According to optB88-vdW, TaVS5 in Pmm2 (+0.75% shear strain between [100] and [010]) has a density of states N(E) averaged over approximately E_F ± 0.2 eV of 0.282 states/eV per atom, a strain energy E_s of 0.092 meV per atom and a σ_shear of 0.162 GPa.
According to HSE06@PBE, ordered ZnS0.5Se0.5 in P6_3mc (+3% biaxial strain in the (0001) plane) has a calculated direct gap E_g,dir of 2.279 eV.